Calculated properties

r2SCAN+rVV10 gives a bilayer of ZrSSe (S-Zr-Se from the bottom) on HfSe2 midway between AbC AbC and AbC BcA stacking (sites lettered from the bottom, anions in capitals, strained to a common lattice) (remark: not checked against measurements) an energy relative to AbC AbC stacking of 24.92 meV per unit cell, an interlayer spacing between the facing atomic planes of 3.214 Å and an electrostatic potential step (vacuum above minus below) of -98.3 mV.